Calculated properties

We ran hybrid DFT (HSE06) on SrTcO4I in C2/m and found that its calculated minimum vertical gap between the valence and conduction bands is 2.15 eV, its calculated energy gap including spin-orbit interaction is 1.91 eV and its calculated direct band gap with SOC is 1.99 eV.

As measured, Hg3S2Cl2 (I213) has a band gap of 2.56 eV (indirect). We ran hybrid DFT (HSE06) on α-Hg3S2Cl2 in No. 199 and found that its calculated band gap is 3.15 eV.